First-principles data

* AgAlSe2 in P3m1, (11-20) surface, 5.6 Å film: optB88-vdW (remark: doubtful: the cells may differ in a second way, such as a distortion that only some of them made, so their differences needn't come from the stated change) calculated bandgap energy 1.7 eV; vs experimental value: bulk AgAlSe2 (chalcopyrite, I-42d): band gap 2.55 eV
* RhNi3 in Pm-3m, (111) surface, 8.2 Å film: DFT (PBEsol) work function 5.2 eV
* BaPdGa<sub>6</sub> intermetallic in #123, lithium substitutional on palladium (Li<sub>Pd</sub>), 1 in 4: PET-OMAD-S (machine-learned potential) substitutional energy 1.3 eV
* barium silver titanium fluoride BaAg<sub>2</sub>TiF<sub>8</sub> in #10, neutral fluorine vacancy (V<sub>F</sub>) (1-fold site), 36-atom cell, from the pure elements: r²SCAN+rVV10 formation enthalpy 4.6 eV